## Mo3B [Cmcm]
MACE-MPA-0 (machine-learned potential) results
heat of formation: -0.2 eV/atom

## AuInGa4Se8 [F-43m]
MACE-MPA-0 (machine-learned potential) results
volume per atom: 24 Å³ per atom